formula	symmetry	theory	result
Cs2 Ge4 Ni1 Pt3	P1, triclinic	DFT (r2SCAN)	elastic shear modulus 26 GPa; Young's modulus (Y) 69 GPa
Ag1 O3 S1	P321, trigonal	r2SCAN+rVV10	mean atomic volume 14 A^3/atom
Hf1 O8 Sn3	Cmmm, orthorhombic	DFT (r2SCAN)	total magnetic moment per atom 0.0 Bohr magnetons per atom
Al1 La3 O6	Cmc2₁, orthorhombic	hybrid DFT (HSE06)	calculated smallest valence-to-conduction band separation at the same k-point 5.89 eV; D_calc 5.79 g/cm³; E_compound − E_competing phases 20 meV/atom